Calculated properties

With hybrid DFT (HSE06), we obtain for Ni on Ti's site in tetragonal SrTiO3 (space group I4/mcm) (charge -2, spin 1, about C4h symmetry) (remark: some of the distortion may be the host's own) a total spin population on the Ni atoms of 1.74 electrons, a total spin population on the O atoms of 0.21 electrons, a total spin population on the Sr atoms of -0.01 electrons and a total spin population on the Ti atoms of 0.06 electrons.